Fe6CoNi5Pt2 [Amm2]
functional: r2SCAN
remark: doubtful: the cell and its end members may not have kept one structure
energy of mixing from Fe3Co3Pt and Fe3Ni3Pt in the I4mm structure: 4.271 meV/atom